SnTiO3(0 1 0) surface (No. 11), film thickness 5.6 Å; HSE06; ionization potential (IP) 6.03 eV